Ge_Si in trigonal Sc6PdSi2 (space group P31m) (1/6 substitution) was studied in PET-OMat-S (machine-learned potential) (remark: doubtful: the cells may differ in a second way, such as a distortion that only some of them made, so their differences needn't come from the stated change), where its substitution energy equals -0.20 eV.
Within PBEsol, Al_In (next to 2 Ir) in orthorhombic BaIrIn4 (space group Pmma) (1/16 substitution) is found to have a substitution energy of -0.58 eV.